compound	case	functional	remark	result
silicon	complex of substitutional aluminum and substitutional aluminum, charge -1, spin 1/2, about D3d symmetry, nucleus: Si with 4 Si at 2.36 Å, 4.37 Å from the atom with the most spin, mean of 6 alike	DD-PBE0 on HSE06 geometries	the isotropic part lacks core polarization	isotropic part of the ²⁹Si hyperfine tensor 1.38 MHz; anisotropic part b of the silicon-29 hyperfine interaction (where A∥ = a + 2b) -0.19 MHz
thermal ALD of Ir on Ir(111) from Ir(Me-amd)(CO)2, then SiH(CH3)3	doses: 10 Pa for 2 s then 100 Pa for 10 s, with 5 s purges, Me-amd: N,N'-dimethylacetamidinate	a mean-field microkinetic model on r2SCAN+rVV10//rev-vdW-DF2 (worse than guessing on published processes)	this model missed its lab check; the model has no sink for the precursor's carbon, so any that stays limits growth; unlimited, CVD-like growth from an endless supply of gas, with solid C favoured	net areal density of Ir atoms added per cycle at 400 °C 28 atoms/nm²
PtSi(011) surface reaction cyclo[C(CH₂)CHCHCHCH]* → cyclo[C(CH)CHCHCHCH]* + H* (silicon termination, unit cell with b < a < c)	-	RPBE//rev-vdW-DF2	-	activation energy from the adsorbed reactant 1.75 eV; transition-state energy relative to the gas-phase reactant 0.11 eV
low-density amorphous structure of InGaZnO₄ at 4.75 grams per cubic centimetre	O vacancy (charge +1; the missing O was bonded to 1 Ga and 2 Zn; nearest metals Ga at 1.8 Å, Zn at 2.6 Å, Zn at 2.8 Å, In at 3.0 Å and Ga at 3.7 Å)	LAK on r2SCAN geometries	not checked against measurements; a learned potential made the glass; this form is never the stable one in HSE06	RMS field spread σB of the whole In, Ga and H EPR hyperfine pattern about its center of gravity 121.2 mT; overall ESR hyperfine broadening from In, Ga and H nuclei (standard deviation σ, single dominant nucleus excluded) 3.9 mT; spin delocalization (participation ratio, fraction of the ~170-atom cell) 0.025